## TaPdCu in P-6m2
r²SCAN results
unscreened Drude ħω_p: 5.98 eV
minimum unscreened ħω_p over polarizations: 5.51 eV
lowest bulk plasmon energy: 14.42 eV
solar-weighted absorptance of an optically thick sample: 40 %
daylight transmittance of a 10 nm film: 16 %
width of the hyperbolic frequency range: 0.00 eV

## monoclinic Ho7Au2Te2 in C2/m
r²SCAN results
unscreened Drude ħω_p: 2.19 eV
minimum unscreened ħω_p over polarizations: 0.83 eV
lowest bulk plasmon energy: 14.11 eV
plasmonic FOM (−Re ε/Im ε) at 633 nm: 0.10
solar-weighted absorptance of an optically thick sample: 51 %
daylight transmittance of a 10 nm film: 39 %